Interstitial H (charge -1; 7.0 Å into the 4H-SiC from the interface at the C face (000-1) of 4H-SiC; nearest its centre are H at 0.0 Å, Si at 1.8 Å and Si at 1.8 Å) in a stack of atomistic model 3 of SiO2 on the basal planes of 4H-SiC was studied in PBEsol on HSE06 geometries (remark: atoms' shifts narrowly missed their lab check; one small model of the interface), where its initial-state Si 2p binding-energy shift caused by the defect (mean over 4 atoms 1.8 Å from the defect's centre) equals -0.45 eV, its initial-state C 1s binding-energy shift caused by the defect (mean over 6 atoms 2.2 Å from the defect's centre) equals -0.57 eV and its initial-state Si 2p binding-energy shift caused by the defect (mean over 6 atoms 3.6 Å from the defect's centre) equals -0.39 eV.

Within PBEsol on HSE06 geometries, an O dangling bond (backed by one Si) (charge 0; spin moment 1 μB; 4.2 Å into the amorphous SiO2 from the interface; nearest its centre are O at 0.0 Å, Si at 1.6 Å and Si at 1.6 Å) in a stack of SiO2/Si(111) interface (remark: atoms' shifts narrowly missed their lab check; one small model of the interface; atoms move off their sites; the defect has rebonded away from its first site) is found to have an initial-state Si 2p binding-energy shift caused by the defect (one atom 3.9 Å from the defect's centre) of 0.05 eV, an initial-state O 1s binding-energy shift caused by the defect (one atom 4.0 Å from the defect's centre) of 0.01 eV and an initial-state Si 2p binding-energy shift caused by the defect (one atom 4.0 Å from the defect's centre) of 0.18 eV.

Within PBEsol on HSE06 geometries, an O dangling bond (backed by one Si) with F in place of the O (charge 0; 5.8 Å into the amorphous SiO2 from the interface; nearest its centre are F at 0.0 Å, Si at 1.6 Å and O at 2.6 Å) in a stack of SiO2 on Si0.75Ge0.25(110) pseudomorphic to Si (remark: atoms' shifts narrowly missed their lab check; one small model of the interface) is found to have an initial-state Si 2p binding-energy shift caused by the defect (one atom 1.6 Å from the defect's centre) of 0.39 eV, an initial-state O 1s binding-energy shift caused by the defect (mean over 2 atoms 2.6 Å from the defect's centre, the lower in value of 2 sorts there) of 0.17 eV, an initial-state O 1s binding-energy shift caused by the defect (one atom 2.6 Å from the defect's centre, the higher in value of 2 sorts there) of 0.23 eV, an initial-state O 1s binding-energy shift caused by the defect (mean over 2 atoms 3.3 Å from the defect's centre) of -0.09 eV, an initial-state Si 2p binding-energy shift caused by the defect (one atom 3.4 Å from the defect's centre) of 0.12 eV and an initial-state O 1s binding-energy shift caused by the defect (one atom 3.4 Å from the defect's centre) of -0.22 eV.